- m-hafnium dioxide, (W_Hf + S_O) complex, charge +1, spin 1/2, on the O site with 4 Hf at a mean 2.20 Å, about C1 symmetry, nucleus: W with 6 O at 1.86 to 2.37 Å and 1 S at 2.27 Å, part of the defect and with the most spin: PBEsol on HSE06 geometries (remark: transition-metal guests' couplings missed their lab check; much of the isotropic part may be the PAW potential's error; the PAW potential made test molecules' isotropic parts too large; the orbital term is left out, and may be large; the isotropic part lacks core polarization) isotropic component of the ¹⁸³W hyperfine interaction -107 MHz
- HZO in Pc, No. 7, W_Hf, polar orthorhombic phase, Hf and Zr in alternate (001) planes, charge +1, spin 1/2, about C1 symmetry, nucleus: W with 7 O at 1.93 to 2.21 Å, part of the defect and with the most spin: HSE (remark: transition-metal guests' couplings missed their lab check; much of the isotropic part may be the PAW potential's error; the PAW potential made test molecules' isotropic parts too large; the orbital term is left out, and may be large; the isotropic part lacks core polarization; in a test radical the isotropic part was over 25% off the all-electron value) isotropic component of the ¹⁸³W hyperfine interaction -175 MHz